Computed values

Q: What does GGA-PBEsol give for LiPd$_{2}$Sn(1 1 0) (space group Fm$\bar{3}$m) (4.4 Å thick)?
A: The near-Fermi-level density of states (DOS, window half-width ≈ 0.2 eV) is 0.434 states/eV per atom.